{"compound": "monoclinic (P21/c) Hf0.5Zr0.5O2 with C on 12.5% of the cation sites", "system": "stress-free, one quasi-random Hf14Zr14C4O64 cell", "method": "LDA", "remark": "not checked against measurements", "pseudocubic lattice parameter, shortest axis [Å]": 5.084, "pseudocubic lattice parameter bpc, with apc ≤ bpc ≤ cpc [Å]": 5.137, "max(apc, bpc, cpc) [Å]": 5.275}
{"compound": "clean Ru(0001) surface", "system": "full inhibitor layer of 1,2,4-triazole (bound by triazole → C2H3N3*), 1.57 nm² surface unit cell, packing density 3.8 molecules/nm²", "method": "r2SCAN+rVV10", "maximum gap diameter in the layer after loss of its most weakly bound molecule [Å]": 3.7, "vdW surface coverage fraction": 0.89, "largest opening diameter [Å]": 1.8, "average height of each molecule's highest atom above the surface [Å]": 3.8}
{"compound": "RuAl", "space_group": "Pm-3m", "system": "in compression along [100], other stresses relaxed", "method": "r²SCAN", "effective elastic modulus of the slowest sound wave at a compressive strain of 14% [GPa]": 60.6, "effective elastic modulus of the slowest sound wave at a compressive strain of 16% [GPa]": 45.3}
{"compound": "fluorine substituting for oxygen in amorphous indium zinc oxide with In:Zn = 1:3", "system": "on a host O site, original nearest neighbours Zn (1.99 Å), Zn (2.02 Å), In (2.13 Å) and In (2.30 Å)", "method": "HISS", "remark": "a learned potential made the glass; not checked against measurements; one site in one model", "charge-state transition level (-1/+1) under the CBM [eV]": -0.49}
{"compound": "gas-phase reaction WO2I2 + NH3 → WO2I(NH2) + HI", "method": "r2SCAN-D4//PBE0-D3(BJ)", "remark": "not checked against measurements", "ΔH_298K for the reaction [kJ/mol]": 31.6}
{"compound": "decomposition of surface-bound Ir(cyclo-CCHCHCHCH)(CO)₂ to adsorbed Ir(CO)₂ and adsorbed cyclo-CCHCHCHCH on iridium (111)", "method": "rev-vdW-DF2", "remark": "this method puts whole depositions too far uphill", "ΔE of reaction with adsorbates at infinite separation [eV]": 0.73}
{"compound": "Si at an Ru site in a-Ru₃₇Ta₃₇N₂₆", "system": "site average", "method": "RPBE on r2SCAN geometries", "remark": "not checked against measurements; a learned potential made the glass; only 2 sites gave a value", "formation energy of the substitutional atom, bulk Si and Ru references [eV]": -0.38}
{"compound": "gaseous SCl", "system": "name: sulfur monochloride", "method": "ωB97M-V without VV10//ωB97X-D3(BJ)", "remark": "not checked against measurements", "mean electronic polarisability at zero frequency [Å3]": 5.36}
{"compound": "InGaZnO₄ in a low-density amorphous state at 5.24 g/cm³", "system": "O atom (neighbours Ga at 1.88 Å (which has 4 O), In at 2.10 Å (6 O), Zn at 2.22 Å (5 O), In at 2.36 Å (5 O); 2.82 Å from the defect) at an O vacancy (charge +2; the missing O was bonded to 1 In, 1 Ga and 2 Zn; nearest metals In at 2.3 Å, Zn at 2.4 Å, Zn at 2.5 Å, Ga at 2.8 Å and Zn at 3.4 Å)", "method": "LAK on r2SCAN geometries", "remark": "such values missed their lab check; a learned potential made the glass", "electric quadrupole coupling constant C_Q of the O-17 nucleus [MHz]": 2.58, "asymmetry parameter η of the electric field gradient tensor": 0.58}
{"compound": "amorphous In-Ga-Zn-O (In:Ga:Zn = 4:2:3)", "system": "O atom (bonded to 3 Ga and 1 Zn at 1.86 to 2.31 Å), pristine, quenched model 6", "method": "LAK on r2SCAN geometries", "remark": "such values missed their lab check; a learned potential made the glass", "electric quadrupole coupling constant C_Q of the O-17 nucleus [MHz]": 2.62}
{"compound": "amorphous Ta₂O₅ with 4.7 OH per 100 Å² of surface", "system": "(2,4-dimethylpentadienyl)(ethylcyclopentadienyl)ruthenium adsorbed, cell footprint 1.27 nm², gas pressure set to 10 Pa", "method": "transition-state theory on HSE06-D3(BJ)//r2SCAN+rVV10", "remark": "not checked against measurements; one patch of a glass that a learned potential made; the slab has a lower form", "log10 of the equilibrium fractional coverage of the molecular (non-dissociated) precursor state at 250 °C, ignoring its reactions": -0.1}
{"compound": "amorphous TiO₂ with 4.1 OH per 100 Å² of surface", "system": "reaction Ru(tmm)(CO)3 → Ru(tmm)(CO)2* + CO (Ru(tmm)(CO)3 = tricarbonyl(trimethylenemethane)ruthenium) at a full inhibitor layer of acetylacetone (enol) (bound by Hacac + OH* → C5H7O2* + H2O; 2.0 per nm²), less one molecule per cell,, lateral cell area: 1.46 nm²", "method": "r2SCAN+rVV10", "remark": "not checked against measurements; from a constrained structure, not a true saddle; one patch of a glass that a learned potential made", "energy of the transition state with respect to the separated reactants [eV]": 1.14, "activation barrier from the adsorbed state [eV]": 1.93, "ΔETS, inhibited minus uninhibited surface, each at its best site [eV]": 0.16}